Calculated properties

| Compound | System | Theory | Remark | Result |
|---|---|---|---|---|
| Mo growth on Mo(110) by thermal ALD with Mo(C5H5)(CO)2(NO) as the precursor and O3 followed by H2 as co-reactants | doses: 10 Pa for 2 s then 100 Pa for 10 s then 100 Pa for 10 s, with 5 s purges | a mean-field microkinetic model on r2SCAN+rVV10//rev-vdW-DF2 (worse than guessing on published processes) | this model missed its lab check; the model has no sink for the precursor's carbon, so any that stays limits growth; saturation is unsure, as dense layers rebuild the surface; no growth of Mo, with solid MoO2 favoured; that may be false, as this functional puts deposition too far uphill | net Mo atom uptake per ALD cycle at 100 °C 0.00 atoms/nm²; net Mo atom uptake per ALD cycle at 200 °C 0.00 atoms/nm² |
| thermal-mode ALD of Mo3Si, step 1 MoOCl4, step 2 SiH3CH3, on the Si-terminated Mo3Si(110) growth surface | doses: 10 Pa for 2 s then 100 Pa for 10 s, with 5 s purges | a mean-field microkinetic model on optB88-vdW//rev-vdW-DF2 (worse than guessing on published processes) | this model missed its lab check; some by-products' volatility is assumed; saturation is unsure, as dense layers rebuild the surface; no growth of Mo3Si, with solid C favoured; that may be false, as this functional puts deposition too far uphill; not yet steady | net Mo atom uptake per ALD cycle at 100 °C 0.00 atoms/nm²; net Si atom uptake per ALD cycle at 100 °C 0.00 atoms/nm²; net Mo atom uptake per ALD cycle at 200 °C 0.00 atoms/nm²; net Si atom uptake per ALD cycle at 200 °C 0.017 atoms/nm² |
| thermal ALD of MoSi2 on Si-terminated tetragonal MoSi2(112) from Mo(N(CH3)2)4, then SiH3CH3 | doses: 10 Pa for 2 s then 100 Pa for 10 s, with 5 s purges | a mean-field microkinetic model on r2SCAN+rVV10//rev-vdW-DF2 (worse than guessing on published processes) | this model missed its lab check; growth from the precursor alone may be false; the model has no sink for the precursor's carbon, so any that stays limits growth; saturation is unsure, as dense layers rebuild the surface; unlimited, CVD-like growth from an endless supply of gas, with solid Mo2C favoured | net Mo atom uptake per ALD cycle at 400 °C 260 atoms/nm²; net Si atom uptake per ALD cycle at 400 °C 520 atoms/nm² |